First-principles data

[HSE06] Sc2ZnSiO6 in P-6m2: calculated band gap = 2.0 eV
[WC] Sn2Si in Imma: calculated band gap = 0.0 eV